EAM (force field) gives the (11-20) face of rhombohedral NiAgAl2 in R-3m, rhombohedral (5.6 Å film) a surface energy of 1.23 J/m².